Computed values

compound & system & functional & remark & adsorption energy of the intact molecule, negative when bound [eV] \\
\hline
bare W(110) & tricarbonyl(trimethylenemethane)ruthenium adsorbed on a full inhibitor layer of butanethiol (bound by BuSH → C4H9S* + ½ H2; 6.1 per nm²), less one molecule per cell,, 1.48 nm² cell & rev-vdW-DF2//r²SCAN+rVV10 & not checked against measurements; the reference layer relaxed to a lower form & -0.47 \\
a-HfO₂ slab with 6.7 surface OH per nm² & H2O adsorbed on a full inhibitor layer of octylphosphonic acid (bound by OctPO3H2 + OH* → PC8H17O3* + H* + H2O; 5.0 per nm²), cell footprint 1.19 nm² & ωB97M-V//r²SCAN+rVV10 & r2SCAN+rVV10 missed its lab check on layers' densities and losses; one patch of a glass that a learned potential made & -0.27 \\